First-principles data

| Crystal | Theory | V_doped − V_undoped [Å3] | Energy retained once the dopant has been removed [eV] | Unsigned residual change in volume following dopant removal [Å3] |
|---|---|---|---|---|
| P for Si in plane 5 (site 3, with 1 Ge and 3 Si as neighbours) at a contact of amorphous Ti0.50(Si,Ge)0.50 on Si0.5Ge0.5, wide sample 3 | r2SCAN | -0.142 | -0.00062 | 0.25 |